Simulation summary

a free-standing (101) film of 3 cation layers cut from tetragonal (P42/nmc) Hf0.5Zr0.5O2, indexed on a 3.6 × 3.6 × 5.2 Å cell, Hf and Zr in alternate planes, bare | r²SCAN+rVV10 (remark: not checked against measurements; it may have no barrier to the lower form; only metastable; the k-mesh can miss a band edge) | EEA from the bulk CB edge on the high-vacuum-level side of the film: 2.86 eV | bulk-based EA of the surface with the lower E_vac: 2.82 eV
substrate-free ZrO2 film 8 cation layers thick, cut parallel to the (011) plane of the monoclinic P21/c crystal, clean film held at -1.5% biaxial lattice strain | r²SCAN+rVV10 (remark: not checked against measurements; the k-mesh can miss a band edge) | EA (bulk band edge, mean of both faces): 2.99 eV
vacuum-separated HfO2 (100) slab containing 8 cation planes and constructed from the nonpolar orthorhombic structure (space group Pbcn), Miller indices referred to a 4.9 × 5.7 × 5.2 Å cell, clean surface | one-shot HSE06 on r²SCAN+rVV10 orbitals and geometries (remark: not checked against measurements; the k-mesh can miss a band edge) | EA (bulk band edge, mean of both faces): 2.29 eV
a free-standing (100) film of 3 cation layers cut from β (C2/m) Ga2O3, indexed on a 12.2 × 3.0 × 5.8 Å cell, bare | one-shot HSE06 on r²SCAN+rVV10 orbitals and geometries (remark: not checked against measurements; the k-mesh can miss a band edge) | EEA from the bulk CB edge on the high-vacuum-level side of the film: 6.10 eV | bulk-based EA of the surface with the lower E_vac: 4.05 eV
8-cation-layer α-Al2O3(01-12) slab (corundum, R-3c) in vacuum, 1 adsorbed NH3 per face per 24 Å² surface unit cell, indices based on a 4.8 × 4.8 × 13.0 Å unit cell | r²SCAN+rVV10 (remark: not checked against measurements; the lowest empty level may be a vacuum state; sensitive to the arrangement of H; the k-mesh can miss a band edge) | χ (mean of both faces): 0.55 eV | computed E_gap (counting any surface states): 3.72 eV
self-supporting (110)-cut sheet of tetragonal anatase (I41/amd) TiO2 made up of 12 layers of cations, H2O coverage of 1 per 25 Å² on each side | r²SCAN+rVV10 (remark: not checked against measurements; sensitive to the arrangement of H; the k-mesh can miss a band edge) | EA (bulk band edge, mean of both faces): 5.33 eV
unsupported (10-10) nanosheet of 2 cation layers taken from the wurtzite polymorph of AlN (P6_3mc), bare surfaces | HSE06 on r²SCAN+rVV10 geometries (remark: not checked against measurements; it may have no barrier to the lower form; only metastable; the k-mesh can miss a band edge) | EA (bulk band edge, mean of both faces): 1.05 eV
unsupported orthorhombic SnO2(100) film (α-PbO2 type, Pbcn, 10 cation layers), Miller indices referred to a 4.7 × 5.7 × 5.2 Å cell, clean surface | r²SCAN+rVV10 (remark: not checked against measurements; the k-mesh can miss a band edge) | EA (bulk band edge, mean of both faces): 6.79 eV